Computed values

Calculations on Ca2Ag3Au in R-3m, #166 (on the lattice of Ca2Pd3Au) with r²SCAN+rVV10 yield a DOS within ~0.2 eV of EF of 0.558 states/eV per atom. With PBEsol, we obtain for L12 VPd3 (+2.4% biaxial strain in the (111) plane, other dimensions held) (remark: not the ground state) a DOS within ~0.2 eV of EF of 1.217 states/eV per atom, an average Fermi velocity of 2.135 10⁵ m/s, a DOS spin polarization near EF of 88.23 %, a max. atomic spin moment ms of 1.397 Bohr magnetons, an energy difference ΔE with respect to the unstrained lattice of 23.65 meV/atom and an average in-plane stress (σxx + σyy)/2 (tensile > 0) of 10.35 GPa. With LDA, we obtain for HfPbSe3Te in P3m1, #156 (+1.6% biaxial strain in the (0001) plane) a DOS within ~0.2 eV of EF of 0.241 states/eV per atom. Calculations on InAlGa2N3As in Pm, #6 with r²SCAN-L yield a DOS within ~0.2 eV of EF of 0.071 states/eV per atom. With PBEsol, we obtain for La2Ag3Ga in Cm, #8 a DOS within ~0.2 eV of EF of 0.712 states/eV per atom, a Voigt–Reuss–Hill shear modulus of 20.73 GPa, a Young's modulus E in the Hill approximation of 56.60 GPa, an unscreened plasma energy averaged over polarisation directions of 2.929 eV, a (ρλ)_avg over directions of 21.88 10⁻¹⁶ Ω m² and a Poisson's ratio (Voigt–Reuss–Hill average) of 0.365. With TASK, we obtain for CdSiN2 in R-3m a DOS within ~0.2 eV of EF of 0.098 states/eV per atom. Calculations on V5RuSi2 in P-4m2, #115 (on the lattice of V5RuGe2) with PBEsol yield a DOS within ~0.2 eV of EF of 0.530 states/eV per atom. Calculations on Nb3Au2 in I4/mmm, #139 (-1.5% uniaxial strain along [100]) with PBEsol yield a DOS within ~0.2 eV of EF of 0.676 states/eV per atom, an energy difference ΔE with respect to the unstrained lattice of 1.833 meV/atom and a uniaxial stress (+ tensile, − compressive) of -2.028 GPa. Calculations on Hf2WTiSi4 in Pmm2, #25 (on the lattice of Nb2WTiSi4) with r²SCAN yield a DOS within ~0.2 eV of EF of 0.631 states/eV per atom. Calculations on CaZnIn in C2/m, #12 with optB88-vdW yield a DOS within ~0.2 eV of EF of 0.407 states/eV per atom. Calculations on HfPdIn2 in P4/mmm with PBEsol+SOC yield a DOS within ~0.2 eV of EF of 0.388 states/eV per atom and an average Fermi velocity of 6.032 10⁵ m/s. Calculations on CuBi2CrO6 in C2/m, #12 with PBEsol yield a DOS within ~0.2 eV of EF of 0.337 states/eV per atom, a DOS spin polarization near EF of 89.64 % and a max. atomic spin moment ms of 1.595 Bohr magnetons. With SOGGA11, we obtain for ScZrS in P4/nmm, #129 a DOS within ~0.2 eV of EF of 0.565 states/eV per atom. Calculations on SnGe in R-3m, #166 with LDA yield a DOS within ~0.2 eV of EF of 0.182 states/eV per atom and an average Fermi velocity of 5.369 10⁵ m/s. With LDA, we obtain for CaAg2In in Fm-3m (at 3 GPa) a DOS within ~0.2 eV of EF of 0.433 states/eV per atom and an average Fermi velocity of 8.135 10⁵ m/s. With vdW-DF-C09, we obtain for delafossite PtCoO2 (+2.4% biaxial strain in the (0001) plane) (remark: doubtful: the average over energy may be far from the value at the Fermi level itself, and can even change the other way) a DOS within ~0.2 eV of EF of 0.161 states/eV per atom.